First-principles data

LiAuCl2 in R-3m
functional: HSE06+D3
calculated energy gap: 3.98 eV

Cd(OH)Cl·4H2O in P1
functional: r2SCAN+rVV10
calculated minimum direct band gap: 3.89 eV

RbFe2F7 in P4/mmm
functional: r2SCAN+U
mass density: 3.56 g/cm^3
energy relative to the most stable decomposition products: 9 meV per atom

Gd2CuSb4 in P-4m2
functional: r2SCAN+rVV10
maximum atomic magnetic moment μ_max: 7.08 Bohr magnetons
saturation magnetization: 0.00 T
magnitude of the spin polarization at the Fermi level: 0.0 %
energy of the lowest non-ferromagnetic order relative to the ferromagnetic state: -8 meV per magnetic atom

Ca3Mg in Pm-3m
functional: r²SCAN
magnetic moment: 0.00 Bohr magnetons per atom

PbCu2S2 in I4/mmm
functional: HSEsol
mean atomic volume: 17.4 Å^3/atom

LaCuZnAs2 in Cm
functional: r2SCAN+rVV10
mass density: 6.65 g/cm^3
energy relative to the most stable decomposition products: 7 meV per atom
atomization energy per atom: 4.08 eV atom⁻¹

Ra2CaCl6 in Fm-3m
functional: r2SCAN+rVV10
calculated energy gap: 4.97 eV